According to ωB97X-D3(BJ), the protonolysis reaction W(OH)3Cl2(g) + H2O(g) → W(OH)4Cl(g) + HCl(g) has a W–O internuclear separation for the new bond in the first-listed product of 1.89 Å, a Mayer bond order between the newly bonded W and O atoms in the first product of 1.18, a Hirshfeld atomic charge of tungsten in product 1 of 0.77 e, a distance between the newly bonded H and Cl atoms in the second product of 1.28 Å and a H–Cl Mayer bond order in the second product (new bond) of 0.99.

At the ωB97X-D3(BJ) level, the protonolysis reaction WO(OH)F3(g) + H2O(g) → WO(OH)2F2(g) + HF(g) shows a W–O internuclear separation for the new bond in the first-listed product of 1.86 Å, a Mayer bond order between the newly bonded W and O atoms in the first product of 1.19, a Hirshfeld atomic charge of tungsten in product 1 of 0.94 e, a distance between the newly bonded H and F atoms in the second product of 0.93 Å and a H–F Mayer bond order in the second product (new bond) of 0.97.

At the B3LYP-D4/C-PCM level, TS2 (WO2(OH)-OWO2OH + HBr, W–O cleavage, WO3 cluster model, aq.) (3 further explicit waters, etchant at 1 mol/L, its parts already together, a path on which the metal first binds the new group; at this point: 2 H transfers) shows a W–O distance to the leaving group of 1.875 Å and a magnitude of the imaginary frequency ν‡ of 147 cm^-1.

According to ωB97X-V, the gas-phase protolysis WBr5 + HCOOH → W(HCOO)Br4 + HBr has a W–O internuclear separation for the new bond in the first-listed product of 2.13 Å, a Mayer bond order between the newly bonded W and O atoms in the first product of 1.21 and a Hirshfeld atomic charge of tungsten in product 1 of 0.47 e.

According to B3LYP-D4/C-PCM, the second intermediate state on the reaction path for W–O bond rupture by H3PO4 in water-solvated WO2(OH)-OWO2OH (cluster model for WO3) (4 further explicit waters, etchant at 1 mol/L, a path on which the metal first binds the new group; at this point: with the bond whole and a new group other than water on the metal) has a W–O distance to the leaving group of 1.865 Å.

According to ωB97X-D3(BJ), the gas-phase reaction WF6 + Si(OOH)(OSiH3)3 → W(OOSi(OSiH3)3)F5 + HF (second reactant: a molecular model of a hydroperoxide; surface modeled: silica) (remark: the new group bends back onto the metal, which a surface may not allow) has a W–O internuclear separation for the new bond in the first-listed product of 1.94 Å, a Mayer bond order between the newly bonded W and O atoms in the first product of 0.97 and a Hirshfeld atomic charge of tungsten in product 1 of 0.90 e.